Calculated properties

Within r²SCAN, a missing oxygen atom near the interface of o-HfO2(100) on a-SiO2 (0.7 Å into the orthorhombic HfO2 from interface 1) (remark: one site in one model; the same calculation in HSE06 missed its lab check) is found to have a transition level above valence band of orthorhombic HfO2 (+1/0) of 4.13 eV.